rutile-type TiO₂ with 4 substitutional Sb and 1 vacancy, both on the Ti sublattice, per 12 formula units, lowest-energy configuration found, zero stress, space group Pmm2 by r2SCAN+rVV10 (remark: not checked against measurements; the rutile cell can't hold a distortion that may lower it) -> effective number of nearest neighbors around Sb 5.9, largest Sb displacement magnitude u_max from ideal positions 0.11 Å, largest O displacement magnitude u_max from ideal positions 0.22 Å